Calculated properties

## Bi1 Sb5 Se2 Te7 (space group Cm), 2D sheet, 2 monolayers
r²SCAN+D3(BJ) results
remark: doubtful
ionization energy: 5.12 eV